HSE06 predicts that O interstitial in an O-enriched TiN(001)/a-Ta₂O₅/TiN(001) stack (+5.2 O/nm²) (8.7 Å from the outermost electrode plane at interface 1, in a-Ta₂O₅, 8.6×10¹³ cm⁻²) (remark: one site in one model) has a charge state at the electrode Fermi level of -2 e, a number of electrons the electrode gains from the defect, from Bader analysis of -0.51, a shortest interatomic distance from the O atom to a bonded neighbor, Ta of 2.050 angstrom and a Bader partial charge of O of -1.33 e.